Computed values

triclinic Ag₇NiAl₈Te₁₅I (space group P1) | HSEsol | calculated band gap Eg 1.20 eV
orthorhombic La₃GeSe₂(105) slab (space group Immm) | r2SCAN meta-GGA | work function Φ 2.71 eV
monoclinic HgZn₃₄PtTe₃₆(010) slab (space group Cm) | PET-MAD | adsorption energy of intact H₂ from a machine-learned potential, with geometries optimized by the same potential -0.06 eV
BaIrAs2 (space group C2/m) | r2SCAN meta-GGA | density 8.65 g/cm3 | decomposition energy (negative if stable) 46 meV per atom | atomization energy per atom 4.57 eV/atom | electronic density of states at the Fermi level N(EF) 0.39 per eV per atom
orthorhombic CaYNi₄ (space group Immm) | r2SCAN meta-GGA (remark: the magnetic order is undecided) | maximum local magnetic moment 0.18 μB | magnetization 0.00 T | magnitude of the spin polarization at the Fermi level 0.00 % | min(E_non-FM) − EFM -1 meV per magnetic atom
monoclinic Lu₂MnHf₂N₅ (space group C2/m) | r2SCAN meta-GGA | maximum local magnetic moment 4.02 μB | magnetization 0.00 T | magnitude of the spin polarization at the Fermi level 0.00 % | min(E_non-FM) − EFM -20 meV per magnetic atom
tetragonal RuPdZnTe(001) slab (space group P-4m2) | r2SCAN meta-GGA | surface energy σ 0.07 J/m2
triclinic MoSn₁₅Ge₈Si₇As (space group P1) | HSE06 hybrid DFT | calculated band gap Eg 0.25 eV
orthorhombic CrSnF₇ (space group Imma) | HSE06 hybrid DFT | calculated direct band gap 5.60 eV
pyrochlore Gd₂Zr₂O₇ | HSE06 hybrid DFT | calculated direct band gap 4.71 eV
rhombohedral KGdN₂H₂(10-14) slab (space group R-3m) | r2SCAN meta-GGA | valence band maximum below the vacuum level 2.64 eV
rhombohedral AlZr₄S₈ (space group R-3m) | r2SCAN meta-GGA | calculated band gap Eg 0.00 eV
Zr5Sb4 (space group P63/mcm) | r2SCAN meta-GGA | net spin moment 0.00 μB/atom
tetragonal Ba₂Sr₂Cu₂MgScO₅TeSeF (space group P4/nmm) | HSE06+D3 | calculated direct band gap 2.50 eV | calculated band gap with SOC 2.33 eV | density 5.93 g/cm3 | decomposition energy (negative if stable) 67 meV per atom
tetragonal Zn₂GeSiP₄ (space group I-4) | r2SCAN meta-GGA | modulus of rigidity 57 GPa | E 142 GPa
monoclinic AlWO₄ (space group C2/m) | HSE06 hybrid DFT | calculated direct band gap 2.39 eV